Compound; Symmetry; System; Functional; Remark; ε(1+/2+) − Ev [eV]
zinc-blende GaAs; F-43m; Ga on As's site next to Se on As's site; r²SCAN; at or just beyond a band edge in HSE06; -0.21